{"compound": "double perovskite Ba2CdWO6", "method": "PET-OMat-S (machine-learned potential)", "lowest zone-centre optic mode frequency (negative when imaginary) [cm-1]": -83.37}